When monoclinic InBiCl6 (space group No. 5) is calculated with r2SCAN+rVV10, the E_exf is 10.3 meV Å⁻², the E_exf is 50 meV/atom and the depth of the monolayer valence band maximum below the vacuum level is 7.97 eV.
When a pair made of C incorporated on the O sublattice and Zr incorporated on the Hf sublattice in monoclinic hafnium dioxide (space group No. 14) is calculated with DFT-HSE06 (remark: C_O–Zr_Hf(+6) has rearranged away from the named sites; C_O–Zr_Hf(+6) may not be converged; shallow levels aren't counted), the max. stable charge state is 6 e.
When As incorporated on the S sublattice in 1T-platinum(IV) sulfide is calculated with r2SCAN+rVV10 with HSE06 band edges, the number of unpaired electrons per defect of charge 0 is 1 and the number of unpaired electrons per defect of charge -1 is 0.00.
When Cr incorporated on the Cu sublattice in trigonal Cu2SrGeS4 (space group No. 154) (defect formation energy minimized over growth conditions) is calculated with r2SCAN with HSE06 band edges, the midgap formation energy is 1.61 eV.
We ran DFT-HSE06 on a (010) slab of triclinic C14H18Cu2N2O14 (space group No. 2) (terminated by a half-occupied layer of H over HO (out of HO2N), CuO (out of CuCHO), O, HO, O (out of HO) and 2 C, from the bulk band edges) and found that its electron affinity (EA) is 3.91 eV.
When N vacancy in Y2(CN2)3 (space group R-3c) (in equilibrium with the phases into which the crystal would decompose) is calculated with r2SCAN with HSE06 band edges, the E_form at the VBM (q = +1) is -0.81 eV, the E_form at the VBM (q = 0) is 2.98 eV, the E_form at the VBM (q = -1) is 7.24 eV, the E_form at the VBM (q = -2) is 12.13 eV and the E_form at the VBM (q = -3) is 17.20 eV.
We ran DFT-HSE06 on a (110) slab of calciborite (calcium metaborate) (space group No. 56) (terminated by Ca over O, from the bulk band edges) and found that its electron affinity (EA) is -2.27 eV.
When the (100) surface of YWB4 (space group Pbam) (ending in B (out of YWB) over B, YW (out of YWB), B, B, B, B, YWB, B, B, YWB and B, from the bulk band edges) is calculated with DFT-HSE06, the ionization potential is 4.54 eV.
We ran DFT-r2SCAN on a pair made of N incorporated on the O sublattice and Sc incorporated on the Mg sublattice in cubic magnesia (space group No. 225) and found that its minimum energy found with respect to the nearest pair for charge 0 and defect–defect distance 3.64 Å is 0.61 eV and its minimum energy found with respect to the nearest pair for charge 0 and defect–defect distance 4.7 Å is 0.66 eV.
We ran r2SCAN+U on Ca and V on each other's sites in cavoite (V3CaO7) (charge: 0) and found that its close anti-site pair energy is 1.91 eV.
We ran DFT-r2SCAN on Si interstitial migration in rutile germanium oxide (space group No. 136) (q=+4) and found that its [0 0 1] migration barrier is 0.92 eV and its Em (3D, upper bound) is 1.76 eV.
We ran r2SCAN with HSE06 band edges on a Te self-interstitial in rhombohedral tellurium(VI) oxide (space group No. 167) (chemical potentials set by the host's decomposition products) and found that its midgap formation energy is 1.41 eV.